Simulation summary

- rhombohedral Ga3AlO6 (space group R32): DFT (LDA) (remark: doubtful: it includes the strain energy of another functional's geometry) E_f -2.43 eV per atom
- orthorhombic CsBaVO3 (space group Cmce): PBE+U E_f -2.44 eV per atom